Computed values

crystal & symmetry & case & method & remark & result \\
\hline
bare Cu(111) slab & - & reaction SiH(NMe2)3 → SiH(NMe2)2* + NMe2* (SiH(NMe2)3 = tris(dimethylamino)silane), 0.88 nm² cell, gas at 10 Pa & transition-state theory on rev-vdW-DF2//r2SCAN+rVV10 & this method missed its lab check on sticking probabilities; the product can fall back, so it assumes a further step that takes 1 s; with estimated vibrations & log10 of the net rate per site in s⁻¹, ignoring competing reactions (150 °C) -11.2; log10 of the net rate per site in s⁻¹, ignoring competing reactions (250 °C) -12.1; log10 of the net rate per site in s⁻¹, ignoring competing reactions (350 °C) -12.7; log10 of the net rate per site in s⁻¹, ignoring competing reactions (450 °C) -13.1 \\
amorphous In-Ga oxide (In:Ga = 1:1) & - & Ga atom (bonded to 5 O at 1.85 to 2.11 Å), defect-free, quenched sample 2 & HSE06 on r2SCAN geometries & such values missed their lab check; a learned potential made the glass & quadrupole coupling C_Q of ⁷¹Ga 15.9 MHz \\
atomic Cl adlayer on Si-terminated hexagonal MoSi2(10-11) & - & 1.07 nm² cell & RPBE//rev-vdW-DF2 & not checked against measurements; the surface itself rearranges & mean formation energy per adsorbate (5.6 per nm², against Cl2(g)) -1.59 eV; mean formation energy per adsorbate (7.5 per nm², against Cl2(g)) -1.51 eV; mean formation energy per adsorbate (9.4 per nm², against Cl2(g)) -1.33 eV \\
amorphous SiO2 with 4.1 OH per nm² & - & reaction O-[C5H13O2Si]* + Ru(EtCp)(dmpd) → O-Ru(EtCp)* + [C5H13O2Si]dmpd (Ru(EtCp)(dmpd) = (2,4-dimethylpentadienyl)(ethylcyclopentadienyl)ruthenium) at a full inhibitor layer of trimethoxy(propyl)silane (bound by Si(nPr)(OMe)3 + H* → SiC5H13O2* + CH4O; 2.8 per nm²), less one molecule per cell,, 1.45 nm² cell & rev-vdW-DF2//r2SCAN+rVV10 & not checked against measurements; a higher saddle may lie on the way; from a constrained structure, not a true saddle; one patch of a glass that a learned potential made; the slab has a lower form & transition-state energy (relative to the separated reactants) 2.14 eV; activation barrier (from the adsorbed state) 2.96 eV \\
incoming H atom adsorbed on Mo(321) with 10.8 H per nm² already on the surface & - & 1.67 nm² cell & optB88-vdW//rev-vdW-DF2 & the same calculation in rev-vdW-DF2 missed its lab check on clean surfaces & formation energy (against H2(g)) -0.34 eV \\
a-Ta2O5 (4.7 OH/nm²) & - & reaction C4H10O3P* + H2 → BuPO3H2 + H* at a full inhibitor layer of butylphosphonic acid (bound by BuPO3H2 + OH* → PC4H10O3* + H2O; 4.7 per nm²), 1.27 nm² cell & r2SCAN+rVV10 & one patch of a glass that a learned potential made; the reference surface relaxed to a lower form; the slab has a lower form & H-O distance at the transition state (a bond that the reaction forms) 1.31 Å; H-Ta distance at the transition state (a bond that the reaction forms) 1.95 Å; H-H distance at the transition state (a bond that the reaction breaks) 0.90 Å; O-Ta distance at the transition state (a bond that the reaction breaks, shorter of two) 2.08 Å; O-Ta distance at the transition state (a bond that the reaction breaks, longer of two) 3.57 Å; lower bound on the transition state's imaginary frequency 414 cm-1 \\
gaseous PbF4 & - & name: lead tetrafluoride & ωB97M-V//ωB97X-D3(BJ) & - & F 2p share of the orbital emptied by vertical ionization 97 %; root-mean-square radius of the orbital emptied by vertical ionization 1.9 Å \\
reaction Ir(MeCp)(chd)* + O* → Ir(MeCp)* + cyclo[CH(O)CHCH2CH2CHCH]* on Ir(211) & - & chd: 1,3-cyclohexadiene & harmonic transition-state theory on optB88-vdW//rev-vdW-DF2 & the same calculation in rev-vdW-DF2 missed its lab check on barriers; a much lower path may exist; only an estimate, as no saddle converged & log10 of the forward rate constant in s⁻¹ (200 °C, per site at unit coverages) -16.3; log10 of the forward rate constant in s⁻¹ (300 °C, per site at unit coverages) -11.1; log10 of the forward rate constant in s⁻¹ (400 °C, per site at unit coverages) -7.5; log10 of the backward rate constant in s⁻¹ (300 °C, per site at unit coverages) -10.6 \\
van der Waals bilayer of MoSSe in AbA BcB registry with the S sides of its two S-Mo-Se layers facing each other & - & sites lettered from the bottom, anions in capitals, doped by two symmetric gates, carriers at 300 K, atoms held fixed & rev-vdW-DF2 & not checked against measurements & share of the carriers on layer 1 from the bottom with 0.3×10¹³ electrons per cm² 0.65; share of the carriers on layer 2 from the bottom with 0.3×10¹³ electrons per cm² 0.35; share of the carriers on layer 1 from the bottom with 1×10¹³ electrons per cm² 0.63; share of the carriers on layer 2 from the bottom with 1×10¹³ electrons per cm² 0.37; share of the carriers on layer 1 from the bottom with 3×10¹³ electrons per cm² 0.59; share of the carriers on layer 2 from the bottom with 3×10¹³ electrons per cm² 0.41 \\
bare NiAl(110) & - & surface Al atom (bonded to 6 Ni and 2 Al, and to C and Al of the adsorbate; 0.3 Å above the adsorbate-free surface's top heavy atom) beside intact adsorbed AlEt3, coverage 1.08 per nm² & PBEsol ΔSCF on r2SCAN+rVV10 geometries & its lab check passed, but had no case like this; its calibration, in a metal, may not carry over & core-level Al 2p3/2 binding energy (from the Fermi level, calibrated to one measured line) 72.66 eV \\
isolated system of one neutral calcium atom and one neutral germanium atom & - & lowest electronic state found & scalar-relativistic r2SCAN & - & energy of the next electron configuration found above the lowest (2.2 Å apart) 0.06 eV; energy of the next electron configuration found above the lowest (2.4 Å apart) 0.32 eV \\
interstitial In atom in amorphous SiOC with 9% C and no H & - & Fermi level at mid-gap & HSE06 on r2SCAN geometries & not checked against measurements; the glass is a bond-switching model & most stable charge state 1 e \\
MoO2Br2 + BH3 → MoH(O)(BH2O)Br2 (addition, gas phase) & - & - & transition-state theory with Eckart tunneling on ωB97M-V//ωB97X-D3(BJ) & not checked against measurements; in ωB97M-V at 300 °C it's limited by collisions, so only an upper bound; overstated, as the saddle lies below the reactants; may be far slower at low pressure & log10 of the rate constant in cm³ molecule⁻¹ s⁻¹ (100 °C, high-pressure limit) -9.2; log10 of the rate constant in cm³ molecule⁻¹ s⁻¹ (200 °C, high-pressure limit) -9.2; log10 of the rate constant in cm³ molecule⁻¹ s⁻¹ (300 °C, high-pressure limit) -9.2; log10 of the rate constant in cm³ molecule⁻¹ s⁻¹ (400 °C, high-pressure limit) -9.3 \\
gas-phase reaction SiCl3(OtBu) → SiCl2(OtBu) + Cl & - & - & ωB97M(2)//PBE0-D3(BJ) & - & bond dissociation enthalpy at 298 K 470.4 kJ/mol \\
cassiterite (stannic oxide) & - & Sn-site Ca (CaSn), charge -2, no free-carrier scattering, 1e20 defects/cm³, averaged over directions & HSE06 (partly with r2SCAN force constants) + T-matrix and Boltzmann transport & the same calculation in r2SCAN missed its lab check on dopants that give free carriers; the defect's scattering is probably a little low & lattice thermal conductivity at 300 K (with only the defect's force-constant change) 37.0 W/(m K) \\
pristine TiN(100) & - & reaction RuCp2 → C10H9Ru* + H* (by C-H scission, on the surface's metal atoms; RuCp2 = bis(cyclopentadienyl)ruthenium) at a full inhibitor layer of 3-hexyne (bound by hexyne → C6H9* + ½ H2; 2.8 per nm²), 1.78 nm² cell & optB88-vdW//r2SCAN+rVV10 & not checked against measurements & reaction energy (from the separated reactants to the adsorbed products) 1.56 eV \\
tetragonal SrPt2Cd4 & No. 136 & r2SCAN structure & r2SCAN + Boltzmann transport with a constant relaxation time & this method missed its lab check on Hall coefficients for a constant mean free path; a component's sign depends on the scattering that is assumed & ordinary weak-field Hall coefficient at 295 K (negative if electron-like) (field along a) 1.00 ×10⁻¹⁰ m³/C; ordinary weak-field Hall coefficient at 295 K (negative if electron-like) (field along c) 1.98 ×10⁻¹⁰ m³/C; ordinary weak-field Hall coefficient at 295 K (negative if electron-like) (averaged over directions) 1.33 ×10⁻¹⁰ m³/C \\
Lu-substituted Pbca HfO2 (antipolar orthorhombic), Lu/(all cations) = 12.5%, compensating O vacancy site fraction = 3.12% & - & stress-free, one quasi-random Hf28Lu4O62 cell & DFT-LDA & not checked against measurements & shortest edge of the pseudocubic cell 4.985 Å; middle edge of the pseudocubic cell 5.049 Å; longest edge of the pseudocubic cell 5.185 Å \\
elementary step CHCHCHCHCHCHCHC* → CHCHCHCH* + CHCHCHC* on θ-CuAl2(001) with Al termination & - & - & RPBE//rev-vdW-DF2 & not checked against measurements & reaction energy (each species adsorbed separately) 0.57 eV \\
monoclinic indium gallium zinc oxide (InGaZnO4) & No. 10 & O-site Se (SeO), with its cations ordered, on the O site with 1 Ga + 3 In neighbours at a mean 2.15 Å, net spin 1 μB at charge +3 and 0 μB at charge +2, in a metastable form at charge +2 & HSE06 hybrid DFT & it has rearranged away from the named sites; one charge is never the lowest (negative U); an unsure charge correction; such values missed their lab check & relaxation energy (charge +3, from the geometry of charge +2) 0.95 eV; relaxation energy (charge +2, from the geometry of charge +3) 1.76 eV \\
reaction iPr-amd* → CH3CH(CH3)NCCH3* + CH3CH(CH3)N* on Ni/Si-terminated NiSi(111) & - & iPr-amd: N,N'-diisopropylacetamidinate & harmonic transition-state theory on r2SCAN+rVV10//rev-vdW-DF2 & the same calculation in rev-vdW-DF2 missed its lab check on barriers & log10 of the forward rate constant in s⁻¹ (200 °C) 8.0; log10 of the forward rate constant in s⁻¹ (300 °C) 8.9; log10 of the forward rate constant in s⁻¹ (400 °C) 9.6; log10 of the backward rate constant in s⁻¹ (300 °C, per site at unit coverages) 1.0 \\
clean (001)-oriented C54 TiSi2 surface & - & surface Si atom (bonded to 3 Si and 4 Ti, and to Ru of the adsorbate; 0.7 Å below the adsorbate-free surface's top heavy atom) beside intact adsorbed RuO4, coverage 0.64 per nm² & RPBE ΔSCF on r2SCAN+rVV10 geometries & its lab check passed, but had no case like this; the thin slab distorts; the surface is metastable, as it has a lower form; partly dissociated, with a bond stretched by over 18%; at best metastable, as a reacted form is lower; a bond of the surface opens & core-level Si 2p3/2 binding energy (from the Fermi level, calibrated to one measured line) 99.03 eV; core-level Si 2p3/2 binding-energy shift (relative to the substrate's own line) -0.05 eV \\
amorphous indium gallium zinc oxide with an atomic ratio of In:Ga:Zn = 10:1:1 & - & O atom (bonded to 4 In; 2.97 Å from the defect) at an O vacancy holding one H (charge +1; as H on metal; the missing O was bonded to 4 In; nearest metals In at 2.1 Å, In at 2.2 Å, In at 2.3 Å, In at 2.6 Å and In at 3.5 Å) & LAK on r2SCAN geometries & such values missed their lab check; a learned potential made the glass & quadrupole coupling C_Q of ¹⁷O 1.93 MHz \\
isolated system of one neutral hafnium atom and one neutral osmium atom & - & lowest electronic state found, the interaction energy over the bare nuclei's repulsion & scalar-relativistic r2SCAN & not checked against measurements & screening function (1 Å apart) 0.00334 \\